Simulation summary

| Formula | Space group | Theory | Remark | Directional harmonic mean hole mass ⟨1/mh*⟩⁻¹ [m_0] |
|---|---|---|---|---|
| Sr2ScNbO6 | P4/mmm | mBJ | doubtful | 1.753 |